Calculated properties

r²SCAN run on monoclinic SnGeSi4 (space group Cm), P_Si (site 3 of 8), 1 in 24 finished: substitution energy E_sub = 0.19 eV
r²SCAN run on rhombohedral InAlAsBi (space group R3m), Si_As, 1 in 7 finished: substitution energy E_sub = 1.57 eV
PBE+D3(BJ) run on triclinic Sb2STe2 (space group P1), Sn_Sb (site 4 of 6), 1 in 12 (remark: doubtful) finished: substitution energy E_sub = -0.32 eV
PET-OMAD-S (machine-learned potential) run on khatyrkite (CuAl2), Zn_Al, 1 in 16 finished: substitution energy E_sub = 0.30 eV
r²SCAN run on tetragonal sodium lanthanum titanate (space group I-42m), Ca_Na, 1 in 4 finished: substitution energy E_sub = -2.31 eV
GGA-PBE run on CuPt-ordered In0.5Ga0.5P, Si_P (next to 3 Ga and 1 In), under +1.5% of biaxial strain in the (0001) plane ({111} on the underlying cubic axes), 1 in 14 finished: substitution energy E_sub = 1.56 eV
MACE-MPA-0 (machine-learned potential) run on monoclinic HfSn2GeN4 (space group Cm), In_Ge, 1 in 4 finished: substitution energy E_sub = 0.60 eV
GGA-PBEsol run on tetragonal CuLaBaBO5 (space group P4bm), In_Cu, 1 in 4 finished: substitution energy E_sub = -1.11 eV
LDA run on monoclinic ordered CdS0.4Se0.2Te0.4 (space group Cm), Cl_S (site 2 of 2), 1 in 6 (remark: doubtful: it includes the strain energy of another functional's geometry) finished: substitution energy E_sub = 0.38 eV
WC run on HfTaNbC3 (space group P-3m1), Zr substituting for Hf, 1 in 6 (remark: doubtful: it includes the strain energy of another functional's geometry) finished: substitution energy E_sub = 0.22 eV
MACE-MPA-0 (machine-learned potential) run on trigonal Al3GaN3P (space group P3m1), In_Al (next to 1 N), 1 in 12 finished: substitution energy E_sub = 2.15 eV
rev-vdW-DF2 run on tetragonal copper cobalt sulfide (space group I41/amd), Ga_Cu, 1 in 4 (remark: doubtful: it includes the strain energy of another functional's geometry) finished: substitution energy E_sub = -0.65 eV
MACE-MPA-0+D3(BJ) (machine-learned potential) run on trigonal Sn3TiSe8 (space group P-3m1), Sb_Sn (site 2 of 2), 1 in 9 finished: substitution energy E_sub = 0.62 eV
GGA-PBEsol run on cubic strontium fluoride (space group Fm-3m), O_F, 1 in 16 finished: substitution energy E_sub = 4.58 eV
LDA run on hexagonal Al5Mo (space group P6322), Si_Al (site 2 of 3), 1 in 30 (remark: doubtful: it includes the strain energy of another functional's geometry) finished: substitution energy E_sub = 0.50 eV
LDA run on rhombohedral Al2GaScO6 (space group R3), Si_Ga, 1 in 4 finished: substitution energy E_sub = 1.00 eV
GGA-PBEsol run on TaMoSe4 (space group P-6m2), Bi substituting for Ta, 1 in 4 (remark: doubtful: it includes the strain energy of another functional's geometry) finished: substitution energy E_sub = 4.09 eV
PET-MAD-S 1.6 (machine-learned potential) run on YSc2InN4 (space group I4/mmm), Ca substituting for Sc, 1 in 8 finished: substitution energy E_sub = 2.24 eV
PET-MAD-S 1.6 (machine-learned potential) run on rhombohedral ordered Si0.5Ge0.5 (space group R3m), Bi_Ge (site 3 of 5), 1 in 20 finished: substitution energy E_sub = 1.55 eV
MACE-MPA-0 (machine-learned potential) run on 2H-tungsten disulfide, Nb_W, 1 in 8 (remark: doubtful: it includes the strain energy of another functional's geometry) finished: substitution energy E_sub = -0.21 eV
GGA-PBE run on rhombohedral ordered Ga0.5Al0.5P0.75Sb0.25 (space group R3m), Te_Sb, 1 in 4 (remark: doubtful: it includes the strain energy of another functional's geometry) finished: substitution energy E_sub = 0.05 eV
SCAN run on C15 HfV2 (space group Fd-3m), Ta substituting for Hf, 1 in 8 (remark: doubtful: it includes the strain energy of another functional's geometry) finished: substitution energy E_sub = -0.37 eV
LAK run on rhombohedral ordered In0.5GaAl0.5O3 (space group R3), Cd_Al, 1 in 4 (remark: doubtful: it includes the strain energy of another functional's geometry) finished: substitution energy E_sub = 7.29 eV
r2SCAN+rVV10 run on trigonal PtSnSe4 (space group P-3m1), Bi_Pt, 1 in 4 (remark: doubtful: it includes the strain energy of another functional's geometry) finished: substitution energy E_sub = 1.32 eV